Simulation summary

crystal; functional; remark; adatom hop rate per path along the easy diffusion direction at 25 °C [s⁻¹]; adatom hop rate per path along the easy diffusion direction at 100 °C [s⁻¹]; adatom hop rate per path along the easy diffusion direction at 250 °C [s⁻¹]; adatom hop rate per path along the easy diffusion direction at 400 °C [s⁻¹]
a single Mo adatom on two layers of pseudomorphic Nb on Ta(110); transition-state theory on r2SCAN+rVV10; "not checked against measurements; the added element's arrangement is assumed"; 1.2e+06; 2.1e+07; 5.5e+08; 3.3e+09